Computed values

Task: estimate the RPBE//rev-vdW-DF2 result for SiH₂OCH(CH₃)₂* → CH₃CH(CH₃)O* + SiH₂* on the Si-terminated C49-TiSi₂(021) surface (a < c < b).
Answer: barrier height from the adsorbed reactant to the transition state 0.49 eV

Task: estimate the rev-vdW-DF2 result for SiHBr* → SiH* + Br* on the Si-terminated Mo₃Si(110) surface (remark: this method missed its lab check).
Answer: barrier height from the adsorbed reactant to the transition state 0.23 eV

Task: estimate the r2SCAN+rVV10//rev-vdW-DF2 result for MoOBr₄* dissociation to MoBr₄* + O* at the (321) surface of molybdenum (remark: the same calculation in rev-vdW-DF2 missed its lab check; only an estimate, as no saddle converged; further bonds break past the saddle).
Answer: barrier height from the adsorbed reactant to the transition state 0.31 eV and energy of the activated complex relative to the reactant in the gas phase -7.03 eV

Q: What does optB88-vdW//rev-vdW-DF2 give for the reaction Al(Me-amd)* → Al* + Me-amd* on Al/Sc-terminated Al3Sc(111) (Me-amd: N,N'-dimethylacetamidinate) (remark: the same calculation in rev-vdW-DF2 missed its lab check)?
A: The barrier height from the adsorbed reactant to the transition state is 0.45 eV.

Q: What does r2SCAN+rVV10//rev-vdW-DF2 give for the surface dissociation step NH₃* + * → NH₂* + H* on Al/Ni-terminated NiAl(110) (remark: the same calculation in rev-vdW-DF2 missed its lab check)?
A: The barrier height from the adsorbed reactant to the transition state is 1.20 eV and the energy of the activated complex relative to the reactant in the gas phase is 0.22 eV.

Task: estimate the r2SCAN+rVV10//rev-vdW-DF2 result for loss of a C atom from CCC* to the Ru(10-11) surface, leaving C2* + C* (remark: the same calculation in rev-vdW-DF2 missed its lab check).
Answer: barrier height from the adsorbed reactant to the transition state 0.84 eV

Q: What does RPBE//rev-vdW-DF2 give for the reaction PtCl(CO)₂* → PtCl(CO)* + CO* on Si-terminated PtSi(011) (axes b < a < c) (remark: a bond is so stretched that an adsorbate may be little more than its pieces; the barrier may be too low, as DFT didn't follow the whole path)?
A: The barrier height from the adsorbed reactant to the transition state is 0.51 eV.

Task: estimate the RPBE//rev-vdW-DF2 result for CH₂CHCHCH₂* dissociation to CH₂CHCCH₂* + H* at the (111) surface of rhodium.
Answer: barrier height from the adsorbed reactant to the transition state 0.58 eV and energy of the activated complex relative to the reactant in the gas phase -0.41 eV

Task: estimate the r2SCAN+rVV10//rev-vdW-DF2 result for SiH₂* dissociation to SiH* + H* at the (111) surface of copper (remark: the same calculation in rev-vdW-DF2 missed its lab check).
Answer: barrier height from the adsorbed reactant to the transition state 0.24 eV

Task: estimate the rev-vdW-DF2 result for the reaction Ru(PF3)* → Ru* + PF3* on Ru/Si-terminated CsCl-type RuSi(110) (remark: this method missed its lab check; the saddle has no imaginary mode on a rigid slab; the surface itself rearranges; an earlier saddle may be higher).
Answer: barrier height from the adsorbed reactant to the transition state 1.00 eV

Q: What does RPBE//rev-vdW-DF2 give for the reaction Ti(HCl)NCl2* → TiNCl2* + HCl* on N/Ti-terminated TiN(100) (remark: a bond is so stretched that an adsorbate may be little more than its pieces; freeing the products takes more than this barrier; a reactant or product has no intact minimum; the top lies below the separated reactants or products)?
A: The barrier height from the adsorbed reactant to the transition state is -0.05 eV.

Task: estimate the optB88-vdW//rev-vdW-DF2 result for CH₃NH₂* → CH₃NH* + H* on the Si-terminated TaSi₂(10-12) surface (remark: the same calculation in rev-vdW-DF2 missed its lab check).
Answer: barrier height from the adsorbed reactant to the transition state 0.97 eV and energy of the activated complex relative to the reactant in the gas phase -0.07 eV

Task: estimate the rev-vdW-DF2 result for CNC(CH₃)NCHO* dissociation to CHNC(CH₃)NC* + O* at the (111) surface of iridium (remark: this method missed its lab check).
Answer: barrier height from the adsorbed reactant to the transition state 1.03 eV

Q: What does optB88-vdW//rev-vdW-DF2 give for the reaction HCHO* → HCO* + H* on Mo/N-terminated β-Mo2N(001) (remark: the same calculation in rev-vdW-DF2 missed its lab check)?
A: The barrier height from the adsorbed reactant to the transition state is 0.42 eV and the energy of the activated complex relative to the reactant in the gas phase is -1.85 eV.

Q: What does rev-vdW-DF2 give for the rearrangement of adsorbed Ta(NH₃)F₂ to adsorbed Ta(NH₂)(HF)F on the N-terminated (10-11) surface of ε-TaN (remark: this method missed its lab check; only an estimate, as no saddle converged; further bonds break past the saddle)?
A: The barrier height from the adsorbed reactant to the transition state is 2.18 eV.

Q: What does rev-vdW-DF2 give for the reaction cyclo[C(CH₂CH₃)(SiCl)CHCHCHCH]* → cyclo[C(CH₂CH₃)(Si)CHCHCHCH]* + Cl* on Si-terminated NiSi₂(111) (remark: this method missed its lab check)?
A: The barrier height from the adsorbed reactant to the transition state is 0.94 eV.